{"formula": "K₂Hg₂F₇", "sg": "Cmmm", "xc": "DFT (r2SCAN)", "dNN(Hg–F) [Å]": 2.29, "dNN(K–F) [Å]": 2.54}
{"formula": "Ba₂PbCeO₆", "sg": "R3̄", "xc": "hybrid DFT (HSE06)", "calculated band gap [eV]": 3.7}
{"formula": "Ba₄YSn₃O₁₂", "sg": "Im3̄m", "xc": "DFT (r2SCAN)", "ΔEf [eV/atom]": -2.6}
{"formula": "C₁₃H₈N₂O₅", "sg": "Fdd2", "xc": "r2SCAN+rVV10", "electron density-of-states effective mass [mₑ]": 3.5, "NC (300 K) [cm^-3]": 1.6e+20, "CB1–CB2 separation [eV]": 0.00, "density-of-states mass md* for holes [mₑ]": 19, "effective density of states at the valence band edge at room temperature [cm^-3]": 2.1e+21, "valence-band separation Ev1 − Ev2 [eV]": 0.00}
{"formula": "Ta₃Nb₄Mn", "sg": "P4/mmm", "xc": "DFT (r2SCAN)", "electronic density of states N(EF) with SO coupling [per eV per atom]": 1.20, "cohesive energy with SOC [eV/atom]": 6.37}
{"formula": "PtZn₂Ga", "sg": "C2/m", "xc": "DFT (r2SCAN)", "avg. Bader charge (Pt) [e]": -1.20, "avg. Bader charge (Zn) [e]": 0.41, "avg. Bader charge (Ga) [e]": 0.38}
{"formula": "Sc₄MgRu₃", "sg": "P4/mmm", "xc": "DFT (r2SCAN)", "reflection dip wavelength λ_dip [nm]": 450, "R at the reflectance dip [%]": 41}
{"formula": "Ag₂Te₂S", "sg": "C2/m", "xc": "r2SCAN+rVV10", "ε″ (interband, 3 eV)": 7.3, "ε″ (interband, 5 eV)": 6.6}